{"formula": "α-cristobalite SiO2(101) surface with 4.9 single silanol groups per nm²", "case": "band of the O-H stretch of weakly hydrogen-bonded OH bonded to Si (the lower in wavenumber of 2 such; one mode per cell) at the reacting site before the step O-HfBr3* + H → O-HfBr2* + HBr (earlier: HfBr4 binds at O-H and loses Br as HBr), lateral cell size 1.6 nm²", "xc": "r²SCAN+rVV10", "remark": "such values missed their lab check in r2SCAN+rVV10; rough for a hydrogen-bonded group", "ν_anh (Morse estimate) [cm^-1]": 3408}
{"formula": "WH3Cl3···AlH2Cl product complex formed by gas-phase ligand exchange between WH2Cl4 and AlH3", "case": "multiplicity: singlet", "xc": "r²SCAN-D4//ωB97X-D3(BJ)", "remark": "not checked against measurements", "enthalpy relative to the separated reactants at 298 K [kJ mol⁻¹]": -224.2}